First-principles data

a single rhenium adatom on a bare AlN(10-10) surface was studied in r²SCAN+rVV10 (remark: functionals disagree on its spin), where its shortest adatom–N bond length at the saddle point of the hop with the lowest activation energy equals 1.84 Å, its adatom height at the transition state of the easiest hop, relative to the clean surface's outermost atom equals 1.73 Å, its net Bader charge at the saddle point of the lowest-energy hopping path equals -0.32 e and its size of the adatom's Hirshfeld spin moment at the activated state of the easiest hop equals 2.64 μB.